Simulation summary

| compound | space group | system | method | remark | result |
|---|---|---|---|---|---|
| PdAu2Al6 | Immm | (001) surface, 6.3 Å film | r2SCAN+rVV10 | doubtful: it includes the strain energy of another functional's geometry | specific surface energy 1.45 J/m^2 |
| CaPtGa2 | Cmcm | - | DFT-PBEsol | without LO-TO splitting | highest-frequency Γ mode without LO–TO splitting 233 cm^-1 |
| K2AuAgO4 | Amm2 | (010)-oriented surface, 4.3 Å thick layer | DFT-HSE06 | - | E_vac − E_VBM 4.62 eV |
| K2ThAu2Te4 | C2/m | (010)-oriented surface, 9.1 Å thick layer | DFT-PBEsol | - | specific surface energy 0.61 J/m^2 |
| Rh2PtCuAl8 | C222 | Co incorporated on the Cu sublattice, 1 out of 4 | DFT-HSE06 | doubtful: the cells may differ in a second way, such as a distortion that only some of them made, so their differences needn't come from the stated change | mean density of states in a window of roughly ±0.4 eV centred on E_F 0.294 states/eV per atom |
| ZrMoN | P4/nmm | (100)-oriented surface, 4.8 Å thick layer | DFT-PBEsol | - | computed bandgap energy 0.00 eV |
| ScZr5Ru4 | P4/mmm | (101) surface, 12.7 Å film | DFT-r2SCAN | - | mean density of states in a window of roughly ±0.2 eV centred on E_F 0.803 states/eV per atom |
| Y4Pd3Cu | Pmm2 | neutral Y vacancy (next to 2 Cu and 5 Pd), 32-atom cell, from the pure elements | r2SCAN+SOC | doubtful | formation energy E_f 3.14 eV |
| AlB2-type titanium diboride | - | (10-11)-oriented surface, 8.1 Å thick layer | DFT (LDA) | doubtful: it includes the strain energy of another functional's geometry | specific surface energy 3.69 J/m^2 |
| ZrAlMoN3 | I4mm | - | DFT-r2SCAN | - | V/N 10.3 Å^3/atom |
| ordered Ta1.25Nb0.75C | Cm | neutral vacancy on the Nb sublattice (site 1 of 3), 36 atoms per supercell, pure elements as reference | PET-OMat-S (machine-learned potential) | - | formation energy E_f 4.10 eV |
| ZrFe2Zn20 | Fd-3m | - | DFT-PBEsol | - | ν_H 0.256; longitudinal sound velocity v_l (polycrystalline) 5.141 km s⁻¹; polycrystalline transverse sound velocity 2.943 km s⁻¹; θ_D from the mean sound velocity 405.3 K |
| Li2BaMg2Si2 | R-3m | Ga substituting for Li, 1 in 14 | DFT-PBEsol | - | substitution energy 0.02 eV |
| Rh8PbGe5Si2 | P1 | middle pair | DFT-r2SCAN | - | closest separation of the Pb atom pair 3.689 Å |
| KTl | - | (11-20) film, about 11 Å thick | HISS+SOC | doubtful: the gap is so narrow that the bands may be crossed or inverted | computed bandgap energy 0.12 eV |
| TaNb2N3 | P-3m1 | C substituting for N (site 4 of 4), 1 in 24 | DFT-HSE06 | - | mean density of states in a window of roughly ±0.4 eV centred on E_F 0.167 states/eV per atom |
| Ir3PtAl4 | P4/mmm | (110) surface, 10.3 Å film | r2SCAN+SOC | - | electron work function 5.03 eV |
| BaSr2Al2SnO9 | P-3m1 | - | LAK | doubtful: it includes the strain energy of another functional's geometry | ΔH_f -2.72 eV/atom |
| Ti4GaC2S | P-6m2 | - | PET-OMAD-S (machine-learned potential) | - | G_H 113.3 GPa; polycrystalline Young's modulus (Hill) 272.4 GPa; C11 295.7 GPa; C12 82.15 GPa; C13 85.34 GPa; C33 275.2 GPa |
| Ag4CuAl3 | P2/m | (110)-oriented surface, 7.4 Å thick layer | N12 | doubtful: it includes the strain energy of another functional's geometry | specific surface energy 0.92 J/m^2 |
| Ta2MoMn | P4/mmm | - | PBEsol+SOC | - | computed bandgap energy 0.00 eV |
| Fe2PdMn5Co | Cm | - | PET-OMat-S (machine-learned potential) | - | polycrystalline transverse sound velocity 2.950 km s⁻¹; θ_D from the mean sound velocity 426.7 K |
| ZrAu2 | - | (100) film, about 7 Å thick, with Ag for the outermost Au | BLYP | - | mean density of states in a window of roughly ±0.2 eV centred on E_F 1.024 states/eV per atom |
| Pd3PtSn8 | Pm-3m | - | DFT-r2SCAN | - | ΔH_f -0.36 eV/atom |